Computed values

| Formula | Symmetry | experimental value | Functional | Remark | Energy of formation [eV per atom] |
|---|---|---|---|---|---|
| TiPt2Se3Te3 | P3m1 | - | rev-vdW-DF2 | - | -0.5 |
| Cu₂YLaO₄ | #164 | - | r2SCAN meta-GGA | - | -2.6 |
| MgCoNi3O8 | R-3m | - | r2SCAN meta-GGA | - | -1.3 |
| Al₃As₂Sb | #71 | - | DFT (PBEsol) | - | -0.1 |
| Mo₃WP₆Sb₂ | #8 | - | DFT (PBEsol) | - | -0.4 |
| Ga₅Ru₂Ba | #71 | - | vdW-DF2 | doubtful: it includes the strain energy of another functional's geometry | -0.2 |
| ordered Tl₂S₀.₅Se₀.₅ | #12 | - | HSE06 hybrid DFT | doubtful: it includes the strain energy of another functional's geometry | -0.4 |
| Cu₃SbS₄ | #215 | Cu3SbS4 (I-42m): formation enthalpy = -200 kJ/mol (298 K, EMF) | DFT (PBEsol) | - | 0.0 |
| W₃RuC₂N₂ | #156 | - | rSCAN | doubtful: it includes the strain energy of another functional's geometry | 0.0 |
| Sn₃InNi₂ | #132 | - | DFT (PBEsol) | - | -0.2 |
| Co₂TaB₄ | #71 | - | r²SCAN-L | - | -0.5 |
| Al₅Rh₆Ti | #65 | - | r2SCAN meta-GGA | - | -1.1 |
| Al₃P₂Sb | #71 | - | MACE-MPA-0 (machine-learned potential) | - | -0.2 |
| LaPt3 | Pm-3m | - | RPA@r²SCAN | - | -0.8 |
| ZnPb₄SeTe₄ | #8 | - | r2SCAN meta-GGA | - | -0.5 |
| SrMg2Ni | Cmcm | - | DFT-LDA | doubtful: it includes the strain energy of another functional's geometry | -0.1 |
| GaZn₂CuTe₄ | #121 | - | DFT-LDA | doubtful: it includes the strain energy of another functional's geometry | -0.3 |
| AlCr₂V₃ | #123 | - | HSE06 hybrid DFT | - | 0.1 |
| AgNbSi₂ | #129 | - | PET-OMat-S (machine-learned potential) | - | -0.2 |
| Nb₂Mg₂SrO₈ | #160 | - | DFT (PBEsol) | - | -2.6 |
| GaNi₆Ca₂C | #166 | - | BLYP | doubtful: it includes the strain energy of another functional's geometry | -0.3 |
| Ti4CN | Cmmm | - | TM | - | -1.1 |
| NiPd₂Mn₂Co₃ | #115 | - | PET-OMat-S (machine-learned potential) | - | 0.0 |
| Hg₃Ni₂Zr | #191 | - | HSE06 hybrid DFT | doubtful: it includes the strain energy of another functional's geometry | 0.2 |
| GaAlAg₂GeO₆ | #5 | - | r2SCAN meta-GGA | - | -1.8 |
| AlY₃O₆ | #146 | - | r2SCAN meta-GGA | - | -3.7 |
| WSnS₃Se | #12 | - | SG4 | doubtful: it includes the strain energy of another functional's geometry | -0.3 |
| Au₂CO₃ | #11 | - | DFT-LDA | doubtful: it includes the strain energy of another functional's geometry | -0.6 |
| RuSmGe | #129 | - | N12 | doubtful: it includes the strain energy of another functional's geometry | -0.6 |
| Al₃CuNb₂ | #166 | - | r2SCAN meta-GGA | - | -0.5 |
| In2Sc3GaN6 | Pm | - | r2SCAN meta-GGA | - | -1.1 |
| Zr₂HfCu₂S₈ | #12 | - | r2SCAN meta-GGA | - | -1.2 |